Calculated properties

Calculations on the (10$\bar{1}$0) surface plane of HfCu$_{2}$Al (P6$_{3}$/mmc) (film 7.2 angstroms in thickness) with BEEF-vdW yield a calculated band gap of 0.00 eV.
Calculations on N$_{\mathrm{O}}$ (5-fold site) in Na$_{2}$BaMgP$_{2}$O$_{8}$ (P$\bar{3}$) (1/24 substitution) with GGA-PBEsol yield a net spin moment of the cell of 1 μB and a largest spin moment on one atom of 0.500 μB.
Calculations on Ge$_{\mathrm{i}}^{0}$ in BaPd$_{6}$Ge$_{4}$ (P$\bar{6}$m2) (33-atom simulation cell) with r²SCAN yield a density of states within about 0.4 eV of the Fermi level of 0.392 states/eV per atom.
With SevenNet-0 (machine-learned potential), we obtain for the (101) surface plane of ThCr2Si2-type LaCo$_{2}$P$_{2}$ (film 7.1 angstroms in thickness) a surface energy of 0.97 J/m².
With r2SCAN+rVV10, we obtain for Ni$_{\mathrm{Ag}}$ (8-fold site) in Mg$_{5}$Ag$_{4}$Cu (P4/mmm) (1/16 substitution) a density of states within about 0.4 eV of the Fermi level of 0.279 states/eV per atom.
Calculations on Au$_{\mathrm{Ga}}$ (2-fold site) in FeGa$_{3}$ (P4$_{2}$/mnm) (dopant: Au, 4.17%) with r²SCAN (remark: doubtful) yield a net spin moment of the cell of 2 μB and a largest spin moment on one atom of 1.387 μB.
With HSE, we obtain for the (010) surface plane of La$_{3}$Pd$_{2}$Sn$_{4}$ (C2/m) (film 9.4 angstroms in thickness) a density of states within about 0.2 eV of the Fermi level of 0.454 states/eV per atom.
With HSE, we obtain for GaB4As2P2Sb (P1) a mean distance from As to its 3 nearest neighbours of 2.088 Å.
With GGA-PBEsol, we obtain for Ba2AgSbO6 (I4/m) (remark: without LO-TO splitting) a highest zone-center phonon of 655 cm⁻¹.
With r²SCAN, we obtain for the (110) surface plane of ordered Hg$_{0.5}$Zn$_{0.5}$O (I$\bar{4}$2d) (film 8.8 angstroms in thickness) a surface energy of 0.56 J/m².
With vdW-DF-cx, we obtain for Ca$_{\mathrm{Sr}}$ (8-fold site) in Sr$_{3}$Mg$_{4}$La (P4/mmm) (1/12 substitution) (remark: doubtful: it includes the strain energy of another functional's geometry) a substitution energy of 0.08 eV.
Calculations on Zn$_{\mathrm{Cd}}$ (site 2 of 3) in Cd$_{5}$HgO$_{6}$ (C2/m) (1/15 substitution) with r²SCAN yield a lattice constant a of 5.786 Å, a lattice constant b of 9.992 Å, a lattice constant c of 5.772 Å, a mean distance from the doped site to its 6 nearest neighbours of 2.225 Å and a change in volume per atom of -1.294 %.